First-principles data

Compound & Space group & Method & V/N [Å³ per atom] \\
\hline
MgZn$_4$CdHg$_4$Se$_4$Te$_6$ & P1, No. 1 & PET-MAD-S 1.6+D3(BJ) (machine-learned potential) & 29.3 \\
Ba$_2$AgCu & R3m, No. 160 & PBEsol & 36.5 \\
HfNiSi & R$\bar{3}$m, No. 166 & r2SCAN & 16.2 \\
ScCu2Si2 & P4/nmm & PBEsol & 14.3 \\
In3GaAs4 & Amm2 & WC & 28.3 \\
Sc$_2$Ni$_3$Ge$_2$ & Cm, No. 8 & PBEsol & 14.5 \\
BaMg5Pt2 & Immm & r2SCAN+SOC & 23.6 \\
Pd5AuInBi & Immm & PET-OMAD-S (machine-learned potential) & 16.5 \\
VSnSe4 & P-1 & r2SCAN+rVV10 & 23.4 \\
Mg$_2$Pt$_3$Pd$_8$ & P$\bar{1}$, No. 2 & EAM (force field) & 15.4 \\
Sc2Pt4Zn3 & C2/m & r2SCAN & 15.6 \\
Rh$_2$ZnPdBi$_8$ & I4/mmm, No. 139 & PBEsol & 25.4 \\